Calculated properties

According to optB86b-vdW, Pb substituting for La in La2NiO4 [Cmce] (12.5% Pb) has a near-Fermi-level density of states (DOS, window half-width ≈ 0.4 eV) of 0.218 states/eV per atom and a near-EF spin polarization of -29.22 %. At the PBEsol level, Sn3Ge3Si2C4 [P1] shows a near-Fermi-level density of states (DOS, window half-width ≈ 0.4 eV) of 0.156 states/eV per atom and a mixing enthalpy with respect to Cm Ge3SiC2 and Cm Sn3SiC2 of 19.51 meV/atom. According to r²SCAN, the point defect Cu_Au in La2AuGe [P4/mmm, No. 123] (substituted fraction x = 1/8) has a near-Fermi-level density of states (DOS, window half-width ≈ 0.4 eV) of 0.751 states/eV per atom. At the PBEsol level, the point defect Fe_Pt in Pt2NiCu9 [P-3m1, No. 164] (substituted fraction x = 1/6) shows a near-Fermi-level density of states (DOS, window half-width ≈ 0.4 eV) of 0.603 states/eV per atom, a near-EF spin polarization of -22.39 %, a total spin magnetic moment of the cell of 3.76 Bohr magnetons and a largest atomic spin magnetic moment of 2.887 Bohr magnetons.